First-principles data

[r²SCAN+rVV10] F-terminated amorphous Al2O3 (7.2 F nm⁻²), O atom (bonded to 2 H, and to Al of the surface; donating an H bond to F) of intact adsorbed H2O, adsorption density 0.90 nm⁻² (remark: one small patch, and a learned potential made the glass; the surface is metastable, as it has a lower form; a bond of the surface opens): shortest bond length O-H = 0.96 Å, longest bond length O-H = 0.98 Å, bond length O-Al (to the surface) = 1.95 Å, hydrogen-bond length from H to its acceptor (donated to F) = 1.94 Å, height above the adsorbate-free surface's top heavy atom = 0.2 Å
[r²SCAN+rVV10] HfO2(-111) (monoclinic, hydroxylated, 2.3 terminal OH nm⁻² + 2.3 bridging OH nm⁻²), surface O atom (bonded to 2 H and Hf; donating an H bond to O; 0.4 Å above the adsorbate-free surface's top heavy atom) beside intact adsorbed hexafluoroacetylacetone (enol), adsorption density 0.76 nm⁻² (remark: at best metastable, as a reacted form is lower; a bond of the surface opens): shortest bond length O-H = 0.97 Å, longest bond length O-H = 0.98 Å, bond length O-Hf = 2.28 Å, hydrogen-bond length from H to its acceptor (donated to O) = 1.80 Å
[r²SCAN+rVV10] (-111)-oriented monoclinic ZrO2 after surface hydroxylation (4.5 × 10¹⁴ OH/cm² in bridging sites), surface O atom (bonded to 2 H and Zr; donating an H bond to S; 0.4 Å above the adsorbate-free surface's top heavy atom) beside reacted PhSH (split into C6H5S (on Zr) and H (on O)), adsorption density 0.75 nm⁻² (remark: other products may be lower): shortest bond length O-H = 0.97 Å, longest bond length O-H = 1.02 Å, bond length O-Zr = 2.29 Å, hydrogen-bond length from H to its acceptor (donated to S) = 2.03 Å
[r²SCAN+rVV10] hydroxylated wurtzite ZnO(0001) (5.6 bridging OH/nm²), surface O atom (bonded to 2 H and Zn; donating an H bond to F, donating an H bond to O; 0.6 Å above the adsorbate-free surface's top heavy atom) beside reacted HF (split into F (on Zn) and H (on O)), adsorption density 0.92 nm⁻² (remark: the slab has an unscreened polarization field; other products may be lower): shortest bond length O-H = 0.99 Å, longest bond length O-H = 1.00 Å, bond length O-Zn = 2.04 Å, hydrogen-bond length from H to its acceptor (donated to O) = 1.73 Å, hydrogen-bond length from H to its acceptor (donated to F) = 1.57 Å